Computed values

r2SCAN+rVV10 gives monoclinic RbKPu2Cl8 [P2/m] an electron density of states mass of 22 m_e, an effective density of conduction states at 300 K of 2.5e+21 per cm³, a distance to the next conduction band of its spin of 0.19 eV, a hole density of states mass of 30 m_e, an effective density of valence states at 300 K of 4e+21 per cm³ and a distance to the next valence band of its spin of 0.10 eV. r2SCAN predicts that hexagonal MgCu5 [P-62m] has a resistivity times mean free path along worst axis of 8.97 ×10⁻¹⁶ Ω m². r2SCAN predicts that rhombohedral RbYO2 [R-3m] has a shear modulus of 52.0 GPa, a Young's modulus of 130 GPa, a Poisson ratio of 0.25, a density of 5.02 g/cm³, a hydrostatic bulk modulus of 86.9 GPa and a universal anisotropy index of 0.75. r2SCAN+rVV10 gives monoclinic Rb3YSc2Se6 [C2/m] an energy of formation of -1.9 eV/atom. r2SCAN+rVV10 predicts that trigonal CsScGeBr6 [P312] has a quadrupole coupling size (Sc) of 0.981 MHz, a highest NQR line (Sc) of 0.210 MHz, a field gradient Vzz (Ge) of -0.162 ×10²¹ V/m², a field gradient's asymmetry (Ge) of 0.00, a quadrupole coupling size (Ge) of 0.767 MHz and a highest NQR line (Ge) of 0.128 MHz. r2SCAN predicts that La2YAu3 [Cmmm] has a width of hyperbolic range of 0.00 eV and a mean interband ε2 from 800 to 2500 nm of 34. r2SCAN gives orthorhombic BaAcBiO4 [Imma] a field gradient Vzz (Ba) of -2.72 ×10²¹ V/m², a field gradient's asymmetry (Ba) of 0.13, a quadrupole coupling size (Ba) of 15.5 MHz, a highest NQR line (Ba) of 7.77 MHz, a field gradient Vzz (Bi) of -6.90 ×10²¹ V/m² and a field gradient's asymmetry (Bi) of 0.84. r2SCAN predicts that tetragonal Mg2NbCo5B2 [P4/mbm] has a states at the Fermi level of 0.30 per eV per atom. r2SCAN gives monoclinic Y2Zn6Al [C2/m] a nearest neighbours (Zn–Zn) of 2.51 Å, a nearest neighbours (Zn–Al) of 2.54 Å and a nearest neighbours (Y–Zn) of 2.99 Å. HSE06 gives monoclinic YCuW2O8 [P2/c] a calculated least direct gap of 2.33 eV, a calculated band gap with spin-orbit coupling of 2.10 eV and a calculated least direct gap with spin-orbit coupling of 2.28 eV. r2SCAN gives orthorhombic La5Ga2 [Ibam] a field gradient Vzz (Ga) of 0.90 ×10²¹ V/m², a field gradient's asymmetry (Ga) of 0.37, a quadrupole coupling size (Ga) of 3.73 MHz and a highest NQR line (Ga) of 1.91 MHz. r2SCAN predicts that tetragonal La2Ni4AsP3 [P-4m2] has a mean Bader charge (La) of 1.56 e, a mean Bader charge (Ni) of -0.06 e, a mean Bader charge (As) of -0.40 e and a mean Bader charge (P) of -0.82 e.